crystal  symmetry  system  method  remark  result
hydroxylated α-Al$_{2}$O$_{3}$(0001) (15.3 bridging OH/nm²)  -  adsorbed product of the step O-H* + O-SiMe2(NMe2)* → (O)2SiMe2* + HNMe2 (earlier: SiMe2(NMe2)2 binds at O-H and loses NMe2 as HNMe2), areal coverage of 0.73 per square nanometer  r2SCAN on r2SCAN+rVV10 geometries  the product may have lower forms  change in vacuum level on adsorption (after minus before) 0.32 eV
TiCl$_{4}$ on fluorinated wurtzite ZnO(10$\bar{1}$0), surface F density 11.9 × 10¹⁴ cm⁻²  -  coverage 0.75 per nm², reacted: split into TiCl3 (on F, O and Zn) and Cl (on Zn), 1 Ti-Cl bond opened  HSE06-D3//r2SCAN+rVV10  not checked against measurements; the surface is metastable, as it has a lower form; other products may be lower  reactive chemisorption energy, gas-phase reference (negative = exothermic) -2.08 eV
SiO$_{2}$ on Si$_{0.75}$Ge$_{0.25}$(110) biaxially strained to the Si lattice constant  -  Ge atom (bonded to 3 Si at 2.38 to 2.39 Å and 1 Ge at 2.44 Å; 6.8 Å into the Si0.75Ge0.25 from the interface) in a stack  r2SCAN ΔSCF on HSE06 geometries  atoms' shifts narrowly missed their lab check; one small model of the interface  Ge 2p chemical shift from the average binding energy in the bulk-like region of the Si$_{0.75}$Ge$_{0.25}$ 0.03 eV
amorphous indium gallium oxide with an atomic In:Ga ratio of 1:1  -  H atom (neighbours In at 2.21 Å (which has 5 O); nearest O at 2.60 and 2.63 Å; H at 0.843 Å) at an O vacancy holding two H (charge +1; as H2; the missing O was bonded to 3 Ga; nearest metals Ga at 1.8 Å, Ga at 2.2 Å, Ga at 2.3 Å, Ga at 3.3 Å and In at 3.4 Å)  LAK on r2SCAN geometries  a learned potential made the glass; it may ionize in a larger cell; this form is never the stable one in HSE06  s contribution to the local spin moment in the PAW sphere 0.046 electrons
cubic diamond (carbon)  -  substitutional Ge atom ($\mathrm{Ge_{C}}$), neutral, defect concentration 1 × 10²⁰ cm⁻³  r2SCAN + T-matrix and Boltzmann transport  this method missed its lab check  k$_{L}$ (T = 300 K, boundary scattering length 20 nm) 62.9 W/m·K; k$_{L}$ (T = 300 K, boundary scattering length 100 nm) 169 W/m·K; k$_{L}$ (T = 300 K, boundary scattering length 1000 nm) 319 W/m·K
a-SiO$_{2}$ slab with 4.1 surface OH per nm²  -  reaction O-H* + Al(iBu)3 → O-Al(iBu)2* + isobutane (Al(iBu)3 = triisobutylaluminium), A = 1.45 nm² per cell  ωB97M-V//r2SCAN+rVV10  r2SCAN+rVV10 missed its lab check on barriers; one patch of a glass that a learned potential made; the reference surface relaxed to a lower form; the slab has a lower form  transition-state level, with the zero of energy at the separated reactants -0.94 eV
B2 nickel beryllide  -  r2SCAN-relaxed structure  PBEsol  the lattice has imaginary phonons at 295 K in one or more functionals  Sharvin conductance per unit area through the (001) plane 1.05 ×10¹⁵ S/m²; Sharvin conductance per unit area through the (110) plane 1.03 ×10¹⁵ S/m²; Sharvin conductance per unit area through the (111) plane 1.07 ×10¹⁵ S/m²
isolated Ir atom on suspended defect-free single-layer 2H-WSe$_{2}$, strained 6% biaxially in tension  -  -  r2SCAN+rVV10  not checked against measurements  cross-layer diffusion barrier from the global-minimum site 1.66 eV
amorphous gallium zinc oxide with an atomic Ga:Zn ratio of 1:5  -  O atom (bonded to 1 Ga and 3 Zn at 1.87 to 2.06 Å) (the higher in coupling of 2 such), pristine, quenched model 1  HSE06 on r2SCAN geometries  such values missed their lab check; a learned potential made the glass  C_Q(¹⁷O) 2.21 MHz
In–P bond cleavage in In(OH)$_{2}$(H$_{2}$O)-PH$_{2}$ (a cluster model of InP) by HCl in aqueous solution  -  pathway with the new ligand coordinating to the metal first, 3 additional explicit waters, preformed etchant complex at 1 mol/L  ωB97M-V/C-PCM//B3LYP-D4  this method missed its lab check; includes the metal's uptake of water; the metal may hold too few waters  free energy of the pre-reaction complex with respect to the isolated reactants at 25 °C -54.8 kJ mol⁻¹; activation free energy from the separated reactants to the first transition state (In–Cl bond formation) at 25 °C -56.4 kJ mol⁻¹; ΔG of the first intermediate (bond unbroken, new non-aqua ligand on the metal) vs. separated reactants at 25 °C -92.0 kJ mol⁻¹; relative free energy of the second transition structure (H transfer) at 25 °C, with the sum of the isolated reactants set to zero 5.0 kJ mol⁻¹; relative free energy of the bond-intact second intermediate bearing a new non-aqua ligand on the metal (25 °C, sum of isolated reactants set to zero) -65.6 kJ mol⁻¹; ΔG‡ for In-P bond cleavage via TS3 measured from the separated reactants at 25 °C -59.6 kJ mol⁻¹
CH$_{3}$NH$_{2}$ adsorbed on δ-Ni$_{2}$Si(100) (b < a < c setting) with Ni termination  -  -  optB88-vdW//rev-vdW-DF2  the same calculation in rev-vdW-DF2 missed its lab check on binding energies  harmonic ΔG$_{ads}$ at 200 °C, 10 Pa -0.20 eV; harmonic ΔG$_{ads}$ at 300 °C, 10 Pa 0.04 eV; harmonic ΔG$_{ads}$ at 400 °C, 10 Pa 0.28 eV
aqueous oxidation of the Si-Si bond of SiH(OSiH3)(SiH3)-SiH3 (a cluster model of silicon's native oxide) by H2O2  -  1 M etchant, +3 explicit H2O, multi-step oxidation  ωB97M-V/C-PCM//B3LYP-D4  this method missed its lab check; the change with temperature is unreliable  log10 of the reaction rate per bond in 1/s from the Eyring equation at 80 °C with 1 M etchant -3.8
amorphous indium zinc oxide with an atomic In:Zn ratio of 1:1  -  Zn atom (neighbours O at 1.97, 2.00 and 2.07 Å; H at 1.65 Å; nearest metal Zn at 2.67 Å; 1.65 Å from the defect) at interstitial H (charge -1; as H on metal; nearest metals Zn at 1.6 Å, In at 1.9 Å, Zn at 2.4 Å, Zn at 2.7 Å and In at 2.8 Å)  r2SCAN  not checked against measurements; a learned potential made the glass; usually not the lowest form at this charge; without the cell's charged background, about 0.2 eV higher per unit of positive charge; with the core hole its sign may differ  Zn 1s binding energy shift without final-state effects, relative to the Zn average in the defect-free film 0.60 eV; initial-state ΔBE(Zn 1s) vs. the same atom without the defect 0.62 eV
Si(100)-(2×1):H with one H per dimer atom  -  reaction Mo(NMe2)4 → Mo(NMe2)3* + NMe2* (opening one of the surface's Si-Si bonds; Mo(NMe2)4 = tetrakis(dimethylamido)molybdenum), A = 1.18 nm² per cell  r2SCAN+rVV10  not checked against measurements  reaction energy from the separated reactants to the adsorbed products -0.50 eV
gaseous InCl3(AsH3)  -  name: (arsine)trichloroindium  ωB97M-V//ωB97X-D3(BJ)  not checked against measurements; DFT may falsely share the charge between the ion's pieces  IE_ad (cation made up of loosely associated fragments) 9.53 eV
freestanding Hf$_{0.5}$Zr$_{0.5}$O$_{2}$ membrane with (111) faces and 5 cation layers, derived from the polar oIII polymorph (Pca2_1)  -  [001] polar axis, Hf and Zr on alternating atomic planes, H$_{2}$O adsorbed on both surfaces at 2 per 45 Å² each  LDA on r2SCAN+rVV10 geometries  not checked against measurements; includes the effect of the field from its faces' net charge  slab energy in excess of the bulk crystal and free H$_{2}$O at 0 K, divided by the total area of both surfaces 0.303 J/m²; total energy referenced to the bulk monoclinic (P21/c) crystal and isolated H$_{2}$O molecules at T = 0 K 129.1 meV per cation
melt-quenched amorphous InGaZnO$_{4}$ (quench rate 270 K/ps)  -  Zn atom (bonded to 3 O; 2.93 Å from the defect) at an O vacancy holding two H (charge +2; as one H on metal and a hydroxyl; the missing O was bonded to 2 In and 1 Ga; nearest metals Ga at 1.8 Å, In at 2.4 Å, Zn at 2.9 Å, In at 3.0 Å and In at 3.7 Å)  LAK on r2SCAN geometries  such values missed their lab check; a learned potential made the glass  zinc-67 quadrupolar coupling C_Q 52.8 MHz
monoclinic hafnium oxide  -  pair made of C incorporated on the O sublattice and N incorporated on the O sublattice ($\mathrm{C_{O}}$–$\mathrm{N_{O}}$), charge +3, on the O site with 3 Hf at 2.04 to 2.14 Å, atom: Hf with 5 O at 2.00 to 2.11 Å, 1 N at 2.33 Å and 1 C at 2.47 Å, 2.3 Å from the defect  HSE06 ΔSCF on r2SCAN geometries  such values missed their lab check, which had only other elements; the frozen core may make Hf's shifts 10 to 20% too large  Hf 4f core-level binding energy shift from the defect-free crystal 1.02 eV
AlN(10-10), with one NH2 on each top Al and one H on each top N  -  band of the wag of NH2 bonded to Al (mixed with the torsion of NH2 bonded to Al; 5 modes per cell) at the reacting site before the step N-H* + HfCl4 → N-HfCl3* + HCl, 0.9 nm² cell  PBEsol  not checked against measurements; less sure, as it couples to atoms that were held  infrared band strength per cell for out-of-plane polarisation 0.9 km/mol
bare Ru(0001)  -  ordered monolayer of the carboxylic acid C13H10O2 (R-COOH → RCOO* + ½ H2, R = biphenyl-4-yl), 4.54 molecules per nm², 2 per cell  BEEF-vdW on rev-vdW-DF2 geometries  this kind of calculation missed its lab check; such changes were mostly too negative  work-function modification Δϕ due to the coating -1.83 eV
RhAl  Pm-3m  (210) surface, outer planes as cut: Rh/Al/Rh/Al at depths of 0.0/0.7/1.3/2.0 Å  r2SCAN+rVV10//rev-vdW-DF2  not checked against measurements  γ$_{surf}$ (at mid-range chemical potentials) 2.88 J/m²
the reaction HCl* → Cl* + H* on Rh(111) precovered with 6.0 N per nm²  -  1.01 nm² cell  harmonic transition-state theory on r2SCAN+rVV10//rev-vdW-DF2  the same calculation in rev-vdW-DF2 missed its lab check on clean surfaces' barriers; the layer has a lower arrangement that the search missed; the layer rearranges into a lower form than its reference; the slab's lower magnetic state isn't used  log10(k$_{1}$/s⁻¹), forward step, T = 200 °C 13.0; log10(k$_{1}$/s⁻¹), forward step, T = 300 °C 13.0; log10(k$_{1}$/s⁻¹), forward step, T = 400 °C 13.0
gas-phase reaction Be(OiPr)2 → BeH(OiPr) + Me2CO  -  -  PBE0-D3(BJ)  not checked against measurements  heat of reaction at 298 K (ΔH, negative if exothermic) 188.9 kJ mol⁻¹; reaction entropy at 298 K and 1 bar 170 J/(mol K)
the gas-phase reaction SiH3(StBu) → SiH3(SH) + Me2C=CH2  -  -  transition-state theory on ωB97M-V//PBE0-D3(BJ)  not checked against measurements  log10 k$_{uni}$ (s⁻¹) in the high-pressure limit at 200 °C -10.8; log10 k$_{uni}$ (s⁻¹) in the high-pressure limit at 300 °C -6.4; log10 k$_{uni}$ (s⁻¹) in the high-pressure limit at 400 °C -3.4